Simulation summary

With optPBE-vdW, we obtain for a neutral B interstitial in ScZrCu10 (Pmmm) (24-atom cell) a density of states within about 0.4 eV of the Fermi energy of 0.552 states/eV per atom.
With PBEsol, we obtain for Sr incorporated on the Na sublattice (Sr_Na) in cubic NaCrF6 (Fm-3m) (site fraction 1/4) (remark: doubtful: the average over energy may be far from the value at the Fermi level itself, and can even change the other way) a density of states within about 0.4 eV of the Fermi energy of 0.502 states/eV per atom.
With r2SCAN, we obtain for Ru incorporated on the Co sublattice (Ru_Co) (site 2 of 4) in hexagonal Rh3Co7 (P-6m2) (doped with 14.3% ruthenium) a density of states within about 0.4 eV of the Fermi energy of 0.904 states/eV per atom, a near-EF spin polarization of -34.78 %, a total spin magnetic moment of the cell of 13.33 μB and a maximum atom-resolved spin moment of 2.039 μB.
Calculations on neutral Kr in an interstitial position (Kr_i) in hexagonal Hf4AuC2S (P-6m2) (32 atoms/cell) with r2SCAN yield a density of states within about 0.4 eV of the Fermi energy of 0.309 states/eV per atom.
Calculations on tetragonal MgRu2Sn2 (P4/mbm) with PBEsol yield a density of states within about 0.4 eV of the Fermi energy of 0.412 states/eV per atom.
With r2SCAN, we obtain for orthorhombic Mg5YPt (Cmcm) a density of states within about 0.4 eV of the Fermi energy of 0.449 states/eV per atom.
With AM05, we obtain for orthorhombic MoPt2Cu (Cmmm) a density of states within about 0.4 eV of the Fermi energy of 0.583 states/eV per atom.
Calculations on MnPdP (P4/nmm) with LAK yield a density of states within about 0.4 eV of the Fermi energy of 0.413 states/eV per atom, a near-EF spin polarization of -15.76 % and a maximum atom-resolved spin moment of 2.521 μB.
Calculations on Co incorporated on the Pt sublattice (Co_Pt) (site 3 of 4) in tetragonal Pt9AlSn2 (P4/mmm) (site fraction 1/36) with PBEsol yield a density of states within about 0.4 eV of the Fermi energy of 0.445 states/eV per atom, a near-EF spin polarization of -10.45 %, a total spin magnetic moment of the cell of 1.674 μB and a maximum atom-resolved spin moment of 1.248 μB.
With HSE06, we obtain for Cu substituting for Si in YSi2 (P6/mmm) (1 in 16) a density of states within about 0.4 eV of the Fermi energy of 0.403 states/eV per atom.
With optB88-vdW, we obtain for orthorhombic Rb2CoS2 (Ibam) (remark: not the ground state) a density of states within about 0.4 eV of the Fermi energy of 0.634 states/eV per atom, a near-EF spin polarization of -72.12 % and a maximum atom-resolved spin moment of 2.157 μB.
With LDA, we obtain for P incorporated on the B sublattice (P_B) in orthorhombic chromium tetraboride (Immm) (site fraction 1/24) a density of states within about 0.4 eV of the Fermi energy of 0.161 states/eV per atom.
With PBEsol, we obtain for Ba incorporated on the Gd sublattice (Ba_Gd) in Pu2C3-type gadolinium sesquicarbide (doped with 6.25% barium) a density of states within about 0.4 eV of the Fermi energy of 0.492 states/eV per atom, a near-EF spin polarization of -39.44 %, a total spin magnetic moment of the cell of 104.5 μB and a maximum atom-resolved spin moment of 6.894 μB.
With r²SCAN+SOC, we obtain for a neutral Ta-on-Nb antisite defect (Ta_Nb) in tetragonal Ta4Nb (I4/m) (25 atoms/cell) a density of states within about 0.4 eV of the Fermi energy of 1.301 states/eV per atom.
With LDA, we obtain for rock-salt TaC (Fm-3m) a density of states within about 0.4 eV of the Fermi energy of 0.308 states/eV per atom.
With vdW-DF3-opt1, we obtain for Mo incorporated on the Hf sublattice (Mo_Hf) in hexagonal CaHfCu4Al2 (P-6m2) (site fraction 1/4) a density of states within about 0.4 eV of the Fermi energy of 0.429 states/eV per atom.
Calculations on a neutral Mg vacancy (next to 2 Ga and 10 Mg) in Mg14GaSn (P-6m2) (32-atom cell) with PBEsol yield a density of states within about 0.4 eV of the Fermi energy of 0.424 states/eV per atom.
With PBEsol, we obtain for a neutral Si-on-Ge antisite defect (Si_Ge) in orthorhombic Ti3TaGe2Si6 (C222) (24 atoms/cell) a density of states within about 0.4 eV of the Fermi energy of 0.284 states/eV per atom.
With r²SCAN-L, we obtain for orthorhombic TaIr (Pmma) a density of states within about 0.4 eV of the Fermi energy of 0.762 states/eV per atom.
Calculations on triclinic Ba4SnSi3Ge4 (P1) with r2SCAN yield a density of states within about 0.4 eV of the Fermi energy of 0.182 states/eV per atom and an energy of mixing ΔE_mix (reference states: BaSiGe and BaSnGe, both in space group P2/c) of 11.04 meV atom⁻¹.
With rev-vdW-DF2, we obtain for a neutral Pt-on-Ge antisite defect (Pt_Ge) (3-fold site) in orthorhombic La3Pt2Pd2Ge4 (Immm) (33 atoms/cell) a density of states within about 0.4 eV of the Fermi energy of 0.653 states/eV per atom.
Calculations on tetragonal MgTaPd6 (P4/mmm) with HISS yield a density of states within about 0.4 eV of the Fermi energy of 0.214 states/eV per atom.
With r2SCAN, we obtain for Br incorporated on the Cl sublattice (Br_Cl) (1-fold site) in tetragonal potassium hexachloroniobate(IV) (P4/mnc) (site fraction 1/24) a density of states within about 0.4 eV of the Fermi energy of 0.808 states/eV per atom.
With HSE06+D3(BJ), we obtain for monoclinic Mo2Re2S7Se (Pm) a density of states within about 0.4 eV of the Fermi energy of 0.320 states/eV per atom.
With r2SCAN, we obtain for α-magnesium silver antimonide a density of states within about 0.4 eV of the Fermi energy of 0.065 states/eV per atom.
Calculations on Ca substituting for Mn in MnSn2 (I4/mcm) (25% Ca) with HSE06 yield a density of states within about 0.4 eV of the Fermi energy of 0.436 states/eV per atom, a near-EF spin polarization of -25.49 %, a total spin magnetic moment of the cell of 11.48 μB and a maximum atom-resolved spin moment of 4.481 μB.
Calculations on triclinic SrZn3Ga9 (P-1) with PBEsol yield a density of states within about 0.4 eV of the Fermi energy of 0.348 states/eV per atom.
With LDA, we obtain for ScZrNi4Al2 (P-6m2) a density of states within about 0.4 eV of the Fermi energy of 0.660 states/eV per atom.
Calculations on L12 Fe3Pt (Pm-3m) with HSE06 yield a density of states within about 0.4 eV of the Fermi energy of 0.583 states/eV per atom, a near-EF spin polarization of -73.91 % and a maximum atom-resolved spin moment of 3.238 μB. Experiment gives it an ordered moment of 2.7 μB (Cu3Au type, for Fe, 4.2 K, atomically ordered).
Calculations on Ru substituting for Al in Ti2AlC MAX phase (P63/mmc) (1 in 8) with HSE06 yield a density of states within about 0.4 eV of the Fermi energy of 0.410 states/eV per atom.
With r2SCAN, we obtain for Ni5AgAu2In16 (I222) a density of states within about 0.4 eV of the Fermi energy of 0.431 states/eV per atom and an energy of mixing ΔE_mix (reference states: Ag3AuIn8 and Ni3AuIn8, both in space group Ibam) of 6.443 meV atom⁻¹.
Calculations on Mg incorporated on the Mn sublattice (Mg_Mn) in tetragonal MoMnCo2 (P4/mmm) (site fraction 1/8) with PBEsol yield a density of states within about 0.4 eV of the Fermi energy of 0.915 states/eV per atom, a near-EF spin polarization of -2.17 %, a total spin magnetic moment of the cell of 6.07 μB and a maximum atom-resolved spin moment of 1.320 μB.